formula & symmetry & case & method & remark & result \\
\hline
SrFeN & P4/nmm & - & PBEsol & - & volume 16.5 Å³/atom \\
Hf4FeNi & P4/mmm & - & HSE06 & - & volume 17.8 Å³/atom \\
HfTa2N & P4/nmm & under an applied pressure of 4 GPa & PBEsol & - & theoretical band gap 0.00 eV \\
ordered CdS0.4Se0.4Te0.2 & I-4m2 & - & r2SCAN & - & formation energy -0.73 eV/atom \\
Rb3SbF6 & R3 & - & MGGAC & doubtful & electron effective mass 2.07 m_e \\
ordered AlP0.875As0.125 & F-43m & - & r²SCAN+D4 & - & volume 20.6 Å³/atom \\
Sn3SiGe4 & Pmm2 & at 3 GPa & HSE06 & - & volume 25.6 Å³/atom \\
FeIr4 & I4/m & - & PET-OMat-S (machine-learned potential) & not the ground state & bulk modulus 231 GPa \\
coloradoite (mercury(II) telluride) & - & under biaxial strain of +2.4% in the (001) plane, other dimensions fixed & SOGGA & - & lowest optical phonon at the zone centre (negative if imaginary) 99.37 cm⁻¹ \\
KSrSCl & R3m & - & r2SCAN & - & volume 30.0 Å³/atom \\
ordered Ge0.5Si0.5O2 & Cmmm & under biaxial strain of +1.6% in the (010) plane, other dimensions fixed & WC & - & theoretical band gap 2.45 eV \\
ordered Sr0.5Ca0.5NiC & Fmmm & - & BLYP & - & volume 17.5 Å³/atom \\